Simulation summary

crystal & symmetry & system & functional & remark & highest zone-center phonon frequency [cm-1] \\
\hline
Mo3WO12 & P1 & - & r2SCAN & without LO-TO splitting & 1038 \\
MgCu & P4/mmm & at the lattice parameters of MgNi & r2SCAN & without LO-TO splitting & 298 \\